the aqueous cleavage of the Ta-O bond of TaO(OH)2-OTaO(OH)2 (a cluster model of Ta2O5) by acetic acid, 3 further explicit waters, etchant at 1 mol/L, a path on which the metal first binds the new group
functional: LC-ωPBE-D3(BJ)/SMD//B3LYP-D4
remark: this method missed its lab check; the metal has fewer neighbors than in many solids, so may react far more easily than its film; the metal may hold too few waters; ωB97M-V's barriers on metals are below measured ones; forms with a further bridge, which can be much lower, were left out
Gibbs energy barrier at 25 °C (largest rise from the reactants or any minimum reached first): 54.5 kJ/mol
log10 of the Eyring rate per bond in s⁻¹ (25 °C, 1 mol/L of etchant): 3.2

a-In-Ga-O (cation ratio In:Ga = 1:5), O atom (bonded to 1 In and 2 Ga; 3.89 Å from the defect) at interstitial H (charge -1; as a hydroxyl; nearest metals Ga at 2.6 Å, Ga at 2.6 Å, Ga at 2.8 Å, Ga at 2.8 Å and In at 3.0 Å)
functional: HSE06 on r2SCAN geometries
remark: such values missed their lab check; a learned potential made the glass; the structure isn't a minimum in HSE06; metals trap two of the electrons, and in HSE06 such forms are almost never as stable as charge +1; includes a lasting rearrangement of the glass
quadrupole coupling C_Q of ¹⁷O: 5.11 MHz

otherwise H-covered Si(110), band of the Si-H stretch of SiH2 bonded to C and Ge (2 modes per cell) at the reacting site after the step SiH3CH3(g) → SiH2CH3* + H* (at two bonded surface atoms (bare Ge and bare Ge)), 1.3 nm² cell
functional: DFT (PBEsol)
remark: not checked against measurements; the product may have lower forms; rough, from few k-points
infrared intensity (per cell, summed over both in-plane directions): 320 km/mol

surface reaction SiHCl₃(ad) → SiCl₃(ad) + H(ad) on the Si termination of C54-TiSi₂(111) in the presence of 13.2 preadsorbed F atoms per nm², 1.36 nm² cell
functional: harmonic transition-state theory on RPBE//rev-vdW-DF2
remark: the barrier may be too high, as the path starts above the reactants' lowest state; the surface itself rearranges; counts from the reactant's rearranged layer; the top may be too high, as its layer is in a higher form than the reactant's; the search may have missed a lower arrangement of the layer; may include a further rebuilding of the surface; the layer is metastable; may be too fast, as any rise to the separated fragments isn't counted
log10 of the reaction probability per collision from the gas (300 °C, if the layer doesn't block it): -29.7

adsorbed Bi4 cluster on fully H-capped 4H-SiC(0001) (one Si–H bond per top-layer Si), lowest form found, unreacted with the surface
functional: DFT (PBEsol)
remark: the same calculation in r2SCAN+rVV10 missed its lab check; rests on an intact structure that is metastable against reacting with the surface
binding energy per atom against isolated adatoms (positive if bound): 2.37 eV
energy to detach one atom as an isolated adatom: 3.99 eV

β-Ga₂O₃(010) (clean surface), etch step Cl2(g) → Cl (on 1 O) + Cl (on 2 Ga), with the surface's O-Ga formed (Cl2 breaking its Cl-Cl bond), 1.37 nm² cell
functional: r2SCAN+rVV10
remark: the surface is metastable, as it has a lower form; so low a frequency is only rough
lower bound on the transition state's imaginary frequency: 57 cm-1

antiferrodistortive strontium titanium oxide, gold-on-titanium substitution, charge -2, spin 1/2, about C1 symmetry, nucleus: Ti with 6 O at 1.84 to 2.07 Å, 3.87 Å from the atom with the most spin
functional: PBEsol on HSE06 geometries
remark: this charge is never the stable one; some of the distortion may be the host's own
net spin on the atom (in its Voronoi cell): 0.035 electrons

oxygen-deficient In-doped rutile TiO₂ (2 Ti-site In and 1 O vacancy in 24 f.u.), lowest arrangement found, stress-free, space group P1
functional: DFT-LDA
remark: not checked against measurements; the rutile cell can't hold a distortion that may lower it
calculated band gap: 2.0 eV

h-BN (space group P63/mmc), Si on B's site next to a vacancy of N, at the measured lattice, charge +1, spin 1/2, about C2 symmetry
functional: r2SCAN on HSE06 geometries
net spin on all the B atoms: 0.67 electrons
net spin on all the N atoms: 0.17 electrons
net spin on all the Si atoms: 0.16 electrons

theta-Al2O3 (space group C2/m), Ga on Al's site next to N on O's site, charge 0, spin 1/2, on the Al site with 4 O at a mean 1.77 Å and the O site with 3 Al at a mean 1.79 Å, about C1 symmetry
functional: HSE06 hybrid DFT
net spin on all the Al atoms: 0.00 electrons
net spin on all the Ga atoms: 0.00 electrons
net spin on all the N atoms: 0.86 electrons
net spin on all the O atoms: 0.14 electrons

carbon (space group Fd3̄m), substitutional silver, charge -2, spin 1/2, about Cs symmetry, nucleus: Ag with 12 C at 1.90 to 2.59 Å, part of the defect, 1.91 Å from the atom with the most spin
functional: HSE06 hybrid DFT
remark: transition-metal guests' couplings missed their lab check; the orbital term is left out, and may be large
axial ¹⁰⁷Ag hyperfine coupling b (A∥ = a + 2b): -38.9 MHz

niobium metal (space group Im3̄m), substitutional lithium
functional: RPBE on r2SCAN geometries
remark: not checked against measurements
solution energy (against bulk Li): 1.27 eV

non-crystalline In–Ga–Zn oxide with [In]:[Ga]:[Zn] = 1:3:6, Zn atom (neighbours O at 1.88, 1.97 and 2.10 Å; H at 1.64 Å; nearest metal Zn at 2.64 Å; 1.61 Å from the defect) at an O vacancy holding one H (charge +1; as H on metal; the missing O was bonded to 1 Ga and 3 Zn; nearest metals Zn at 1.6 Å, Ga at 2.3 Å, Zn at 2.5 Å, Ga at 3.0 Å and Zn at 3.2 Å)
functional: r2SCAN ΔSCF
remark: not checked against measurements; a learned potential made the glass; without the cell's charged background, about 0.2 eV higher per unit of positive charge
core-level Zn 2p binding-energy shift (relative to its element's mean in the defect-free film): 0.27 eV

a shorted capacitor of polar (Pca21) Hf0.5Zr0.5O2 (001) between Mo(110) electrodes, 8 cation planes thick, ordered alloy, bcc Mo strained to fit the film, abrupt single-domain model, polarization counted from cubic fluorite, with W in place of the metal of the electrode's first plane at its top interface, polarized away from the top interface
functional: r2SCAN+rVV10
remark: not checked against measurements
out-of-plane polarization in the film's middle as a share of the bulk's: 101 %

α-cristobalite SiO₂(101) terminated by 4.9 non-geminal single silanol groups per nm², reaction O-WCl4* + ZnEt2 → O-WEtCl3* + ZnEtCl (ligand swap with a co-reactant; following O-H* + WCl5 → O-WCl4* + HCl; the grafted W is bonded to one O and one OH of the surface), 1.63 nm² cell
functional: transition-state theory on HSE06-D3(BJ)//r2SCAN+rVV10 with a ωB97M-V cluster correction
remark: not checked against measurements
log10 of the rate constant of crossing the barrier in s⁻¹ (from the adsorbed state, 100 °C): 9.4
log10 of the rate constant of crossing the barrier in s⁻¹ (from the adsorbed state, 200 °C): 10.2
log10 of the rate constant of crossing the barrier in s⁻¹ (from the adsorbed state, 300 °C): 10.7
log10 of the rate constant of crossing the barrier in s⁻¹ (from the adsorbed state, 400 °C): 11.1

gas-phase reaction [Li(OMe)]2 → 2 Li(OMe)
functional: a collision-limit estimate on r2SCAN-D4//PBE0-D3(BJ)
remark: not checked against measurements
log10 of an upper bound on the high-pressure rate constant in s⁻¹ (400 °C): -1.3

first transition state in the aqueous cleavage of the In-O bond of [In(OH)3-OSi(OH)3]⁻ (a cluster model of a silicate of In) by H2O2 (keeping its O-O bond), 3 further explicit waters, etchant at 1 mol/L, a path on which the metal first binds the new group; at this point: In-O forms
functional: ωB97M-V/SMD//B3LYP-D4
In-O Wiberg bond order (bond to the leaving group): 0.39

the reaction Ru(C2H5)Cp(CO)2* → Ru(cyclo[CCHCHCHCH])(C2H5)(CO)2* + H* on Ru(10-15) precovered with 4.1 C2H5 per nm², 1.69 nm² cell
functional: rev-vdW-DF2
remark: this method missed its lab check on clean surfaces' barriers; the barrier may be far too high, as the path may not begin at the reactant's lowest pose; any barrier to entering the layer is left out
energy of the transition state relative to the gas-phase reactant: -1.37 eV

monoclinic HfO2 (space group P21/c), F on O's site next to Nb on Hf's site, charge -1, spin 1/2, on the O site with 3 Hf at a mean 2.08 Å, about C1 symmetry, nucleus: Hf with 7 O at 2.04 to 2.29 Å, 3.31 Å from the atom with the most spin
functional: PBEsol on HSE06 geometries
remark: hardly checked against measurements for such a metal; this charge is never the stable one; the isotropic part lacks core polarization
isotropic ¹⁷⁷Hf hyperfine coupling a: 9.52 MHz
axial ¹⁷⁷Hf hyperfine coupling b (A∥ = a + 2b): 0.38 MHz

cubic boron arsenide (space group F4̄3m), nickel in an interstitial position, in the lowest form on its migration path
functional: r2SCAN meta-GGA
remark: not checked against measurements
relaxation volume (charge 0): 8.0 Å³

a-In-Zn-O (cation ratio In:Zn = 1:2), In atom (bonded to 5 O; to 6 O without the defect; 2.81 Å from the defect) at an O vacancy (charge +2; the missing O was bonded to 2 In and 2 Zn; nearest metals In at 2.4 Å, Zn at 2.5 Å, Zn at 2.7 Å, In at 2.8 Å and Zn at 2.9 Å)
functional: LAK on r2SCAN geometries
remark: such values missed their lab check, which had only other elements; a learned potential made the glass; includes a lasting rearrangement of the glass
quadrupole coupling C_Q of ¹¹⁵In: 194 MHz

SiO₂/Si(111), Si atom (bonded to 1 H at 1.50 Å and 4 O at 1.65 to 1.78 Å; bonded to the added H; 5.1 Å into the amorphous SiO2 from the other interface) at interstitial H (charge -1; 6.0 Å into the amorphous SiO2 from the interface) in a stack
functional: HSE06 hybrid DFT
remark: one small model of the interface
intrinsic-atomic-orbital (IAO) charge of Si (ground state): 1.55 e

polar Pca2₁ phase of Hf₀.₅Zr₀.₅O₂ with 6.25 cat.% Er and compensating vacancies on 1.56% of O sites, clamped to the polar phase's (111) plane at +2% biaxial strain, in its own lowest orientation, one quasi-random Hf15Zr15Er2O63 cell
functional: r2SCAN+rVV10
effective coordination number of O: 3.3
mean bond length of O: 2.150 Å

amorphous InGaZn₄O₇ capped with amorphous Al₂O₃, O atom (bonded to 2 Zn at 1.89 to 1.93 Å and 1 In at 2.01 Å; 6.0 Å from the defect's centre; 6.3 Å into the amorphous InGaZn4O7 from the interface) at N on O's site with added H (charge +5; spin moment 1 μB; 6.7 Å into the amorphous InGaZn4O7 from the interface) in a stack
functional: HSE06 ΔSCF
remark: atoms' shifts narrowly missed their lab check; one small model of the interface; the mean of any spin-split line; includes a wider rearrangement of the stack; an unsure alignment; atoms move off their sites
core-level O 1s binding-energy shift (relative to the mean line inside the amorphous InGaZn4O7 without the defect): 0.14 eV

gaseous Ga(NEtMe)3, name: tris(ethylmethylamido)gallium
functional: G0W0@ωB97X-D3(BJ)//ωB97X-D3(BJ)
binding energy of occupied level 1 (counted from the highest, with levels of like energy grouped): 7.8 eV

MFM capacitor at V = 0 (film: Pca21 ZrO₂ (001), both electrodes: Al (110)), 8 cation planes thick, fcc Al strained to fit the film, abrupt single-domain model, polarization counted from cubic fluorite
functional: r2SCAN+rVV10
remark: not checked against measurements
lower principal strain of the electrode to fit the film (positive if tensile): -6.5 %
higher principal strain of the electrode to fit the film (positive if tensile): -4.8 %

gas-phase dissociative electron attachment e⁻ + CrO2H(OiPr) → CrO2(OiPr) + H⁻
functional: CCSD(T)//ωB97X-D3(BJ)
remark: not checked against measurements; some of this molecule's thresholds have a large triples correction; spin-contaminated
thermochemical threshold energy at 0 K: 1.89 eV

a-Ga-Zn-O (cation ratio Ga:Zn = 1:1), O atom (bonded to 1 Ga and 2 Zn at 1.82 to 1.92 Å), defect-free, quenched sample 5
functional: r2SCAN meta-GGA
remark: such values missed their lab check; a learned potential made the glass
quadrupole coupling C_Q of ¹⁷O: 5.27 MHz
field-gradient asymmetry η: 0.53

adsorbate-free rutile-type GeO₂(110), ordered monolayer of the phosphonic acid C18H39O3P (R-PO(OH)2 → RPO3H* + H*, R = octadecyl, H* on a surface anion)
functional: rev-vdW-DF2
remark: this kind of calculation missed its lab check; sensitive to the slab's thickness; at one density or more, not every molecule is bonded to the surface; at one density or more, protons moved, so the layer isn't quite the equation's product
packing density with the lowest energy per molecule (out of 2.8, 3.74 and 4.2): 2.80 molecules/nm²

W2C (space group P-31m), Sb migration by the vacancy mechanism, on W's site, paired with a vacancy of W
functional: r2SCAN meta-GGA
Bader charge of Sb (at the transition state): 0.56 e
magnetic moment of Sb (at the transition state): 0 μB
relaxation volume (at the transition state): 3.1 Å³
shortest Sb-C distance (at the transition state): 2.22 Å
shortest Sb-W distance (at the transition state): 2.62 Å

Ir (space group Fm-3m), randomly placed Ar atoms on Ir sites, 2.9 per 100 lattice sites, atoms at rest, averaged over directions
functional: r2SCAN + Kubo-Greenwood on PBEsol geometries
residual resistivity: 15.7 μΩ cm
residual resistivity per defect concentration: 5.4 μΩ cm per % of sites

initially bare GaN(10-10), after adsorbing 6.1 F per nm², 0.99 nm² cell
functional: r2SCAN+rVV10
remark: a rebuilt layer, which a real surface needn't reach
shift of the vacuum level from the unmodified surface (against the potential deep in the slab): 1.25 eV